Calculated properties

Crystal, System, Method, Result
tantalum diselenide, "2D sheet, bilayer, parallel stacking, Se over Se", vdW-DF3-opt2, "near-Fermi-level density of states (DOS, window half-width ≈ 0.2 eV) 0.578 states/eV per atom"
CoSe, "sheet, two layers, turned 180°, Se over Se", optB86b-vdW, "near-Fermi-level density of states (DOS, window half-width ≈ 0.2 eV) 0.981 states/eV per atom"
InSb2Se, "sheet, two layers, parallel, Sb over In", LDA, "near-Fermi-level density of states (DOS, window half-width ≈ 0.2 eV) 0.360 states/eV per atom; interlayer binding energy of the bilayer 0.431 J/m^2"
Co₂AsTe₂, 2D sheet, rVV10, "near-Fermi-level density of states (DOS, window half-width ≈ 0.2 eV) 0.613 states/eV per atom"
Ta₂CSeTe, 2D sheet, HSE06+D3(BJ), "near-Fermi-level density of states (DOS, window half-width ≈ 0.2 eV) 0.173 states/eV per atom"
Ni₃GaTe₂ (nickel gallium telluride), 2D sheet, HSE06+D3(BJ), "near-Fermi-level density of states (DOS, window half-width ≈ 0.2 eV) 0.398 states/eV per atom"
Mn₂SSe₂, 2D sheet, HSE06, "near-Fermi-level density of states (DOS, window half-width ≈ 0.2 eV) 0.227 states/eV per atom; spin polarisation of the electronic states near the Fermi level 100 %; largest single-site spin moment (m_max) 4.212 μ_B"
ferrous chloride, "2D sheet, bilayer, 180° twist, Cl on top of Cl", r2SCAN, "near-Fermi-level density of states (DOS, window half-width ≈ 0.2 eV) 0.720 states/eV per atom; spin polarisation of the electronic states near the Fermi level -100 %; largest single-site spin moment (m_max) 3.610 μ_B"